Computed values

Crystal & Symmetry & System & Theory & Result \\
\hline
scheelite-type AgTcO$_4$ & - & ε_[001] = +1%, uniaxial & DFT (r2SCAN) & strain energy 0.122 meV/atom; uniaxial stress (tension positive) 0.307 GPa \\
In$_2$Te$_3$ & P3m1, No. 156 & - & PBE+D3(BJ) & D(E) averaged from about 0.2 eV below to about 0.2 eV above E$_F$ 0.359 states/eV per atom; energy relative to the Imm2 phase 213.0 meV/atom \\